First-principles data

β-Ga2O3 (C2/m) with Mn on 4.17% of the Ga sites (1.6×10²¹ cm⁻³), periodic array of neutral dopants, site beside 6 O, at the undoped r2SCAN lattice, site symmetry m, no spin-orbit coupling
functional: TASK on r2SCAN geometries
remark: not checked against measurements; another form is close in energy, and other methods may prefer it
computed mean energy of the lowest majority-spin Mn d gap level relative to the VBM: 1.72 eV
computed bottom of the lowest majority-spin Mn d level in the gap (above the valence band edge): 1.65 eV
computed top of the lowest majority-spin Mn-d gap state relative to the VBM: 1.78 eV
percentage occupation of the lowest majority-spin Mn d-derived level in the band gap: 100 %
share on Mn of the lowest majority-spin Mn d level in the gap: 57 %

In2O3:Mn (Ia-3, [Mn] = 9.5×10²⁰ cm⁻³, 3.12% of In sites), r2SCAN cell dimensions of the dopant-free crystal, periodic neutral dopants on 6-coordinate sites with O ligands, local point group 2, spin-orbit effects excluded
functional: LAK on r2SCAN geometries
remark: not checked against measurements; another form is close in energy, and other methods may prefer it
computed mean energy of the lowest majority-spin Mn d gap level relative to the VBM: 0.12 eV
computed bottom of the lowest majority-spin Mn d level in the gap (above the valence band edge): 0.08 eV
computed top of the lowest majority-spin Mn-d gap state relative to the VBM: 0.17 eV
percentage occupation of the lowest majority-spin Mn d-derived level in the band gap: 100 %
share on Mn of the lowest majority-spin Mn d level in the gap: 29 %